First-principles data

η-TiNi3 in #194 by r2SCAN+rVV10 => formation energy per atom -0.47 eV/atom; vs experiment: formation enthalpy = -140 kJ/mol (D024)
NaSc2ZrO2N2 in #166, spin-restricted by r2SCAN => formation energy per atom -2.59 eV/atom
KCa6O6(O2) in #14 by r2SCAN => formation energy per atom -2.71 eV/atom
KBa7Ni9Ru3Zn4GeAs15 in #25 by r2SCAN => magnetic moment per atom 0.02 μ_B/atom
InGeAsO6 in P312, neutral O vacancy, O-rich by HSE06 => defect formation energy 4.16 eV
RbHf4N5 in R-3m by r2SCAN => D_calc 10.88 g cm⁻³, E_compound − E_competing phases 22 meV atom⁻¹, cohesive energy per atom 6.70 eV/atom, density of states at the Fermi energy 0.06 per eV per atom
face-centered cubic platinum, (211) surface by r2SCAN => γ_surf 1.87 J/m2; vs experiment: Pt (Fm-3m): mean surface energy = 2.28 J/m² (solid at melting point)
LiAlC in #62 by DD-r2SCANH => excess of the smallest direct bandgap over the fundamental bandgap at the DD-r2SCANH level 0.00 eV
Ni6GeP2 in #190 by r2SCAN => magnetic moment per atom 0.00 μ_B/atom
HoCoSi in #62 by r2SCAN => shear modulus 64 GPa, tensile modulus 158 GPa
Tl3PbAl7S13 in #161 by HSE06 with spin-orbit coupling => HSE06+SOC band gap 3.39 eV, VBM spin splitting (HSE06) 4 meV, HSE06 k-linear spin-splitting coefficient at the VBM 0.09 eV Å, HSE06 Rashba fraction of the VBM spin texture 0.00 %, CB-edge spin splitting Δc from HSE06 0.000 meV, CBM k-linear spin-splitting strength (HSE06+SOC) 0.00 eV Å
Cs2GeTe2S in C2/m by HSE06 => calculated bandgap 2.36 eV